Compound	Symmetry	Case	Functional	Remark	Substitutional energy [eV]
D019 Ti$_3$In	-	sodium replacing titanium ($\mathrm{Na_{Ti}}$), site fraction 1/18	r2SCAN+SOC	-	1.95
ZrV2O7	Pa-3	Ti substituting for Zr, 1 in 4	GGA-PBEsol	-	1.34
Co1 Ta1 Te2	P2$_1$/c, #14	phosphorus replacing tellurium ($\mathrm{P_{Te}}$) (5-fold site), site fraction 1/16	r2SCAN+rVV10	doubtful: it includes the strain energy of another functional's geometry	-0.29
Ir2 Mg2 Si1	C2/m, #12	gold replacing iridium ($\mathrm{Au_{Ir}}$), site fraction 1/12	r2SCAN+SOC	doubtful: it includes the strain energy of another functional's geometry	1.31
HfNb3C4	Cmmm	Sc substituting for Nb (site 1 of 2), 1 in 12	r2SCAN meta-GGA	-	-0.59
Al1 Mg6 Zn1	C2/m, #12	lithium replacing zinc ($\mathrm{Li_{Zn}}$), site fraction 1/4	r2SCAN meta-GGA	-	-0.08
Ba3 Mg2 Zn1	P4/mmm, #123	cadmium replacing zinc ($\mathrm{Cd_{Zn}}$), site fraction 1/4	rev-vdW-DF2	doubtful: it includes the strain energy of another functional's geometry	-0.27
Ba4 Hf3 S10	I4/mmm, #139	indium replacing hafnium ($\mathrm{In_{Hf}}$) (site 2 of 2), site fraction 1/6	PET-OMat-S (machine-learned potential)	-	4.23
Ni1 Ru3 Sc2	R$\bar{3}$m, #166	manganese replacing scandium ($\mathrm{Mn_{Sc}}$), site fraction 1/8	HSE06 hybrid DFT	-	1.39
Bi2 Pd6 Sn1	Cm, #8	aluminum replacing tin ($\mathrm{Al_{Sn}}$), site fraction 1/4	GGA-PBEsol	-	-0.39
Sc2BiSbTe6	P1	Cd substituting for Sc (site 2 of 2), 1 in 6	SG4	doubtful: it includes the strain energy of another functional's geometry	2.89
Lu2Sn2O7	Fd-3m	Ca substituting for Lu, 1 in 8	r2SCAN meta-GGA	-	3.78
τ-manganese aluminum	-	gold replacing manganese ($\mathrm{Au_{Mn}}$), site fraction 1/16	MACE-MPA-0 (machine-learned potential)	doubtful: it relaxed to a cell whose proportions differ from the given one's by over 8%	0.31
cubic strontium titanate	Pm$\bar{3}$m, #221	carbon replacing oxygen ($\mathrm{C_{O}}$), site fraction 1/24	SevenNet-l3i5+D3(BJ) (machine-learned potential)	-	7.77
Heusler MnFe$_2$Si	-	cobalt replacing iron ($\mathrm{Co_{Fe}}$), site fraction 1/16	r2SCAN meta-GGA	doubtful	-0.85
Cs2 Hg3 S8 Sn2	P$\bar{1}$, #2	aluminum replacing mercury ($\mathrm{Al_{Hg}}$) (3-fold site), site fraction 1/6	r2SCAN meta-GGA	-	-1.63
Ga2 Ir3 Zn1	P4/mmm, #123	cadmium replacing zinc ($\mathrm{Cd_{Zn}}$), site fraction 1/4	BEEF-vdW	doubtful: it includes the strain energy of another functional's geometry	1.17
Fr3TeSe	P3	Cl substituting for Se, 1 in 6	GGA-PBEsol	-	-1.27
VAl12	Im-3	Ga substituting for Al, 1 in 24	r2SCAN-L	doubtful: it includes the strain energy of another functional's geometry	0.11
Mn5Si3-type Y$_5$Si$_3$	-	cadmium replacing silicon ($\mathrm{Cd_{Si}}$), site fraction 1/18	OFR2	doubtful: it includes the strain energy of another functional's geometry	1.79
gallium(II) sulfide (GaS)	R$\bar{3}$m, #166	molybdenum replacing sulfur ($\mathrm{Mo_{S}}$), site fraction 1/14	rVV10	-	4.97
β-MoSi2	P6222	Pd substituting for Si, 1 in 18	GGA-PBEsol	-	1.00
Al2 Co3 Ga1	P4/mmm, #123	lead replacing gallium ($\mathrm{Pb_{Ga}}$), site fraction 1/4	r2SCAN meta-GGA	-	2.89
C2 Cs1 Na1	Pbcm, #57	nitrogen replacing carbon ($\mathrm{N_{C}}$) (5-fold site), site fraction 1/16	r2SCAN meta-GGA	-	-0.47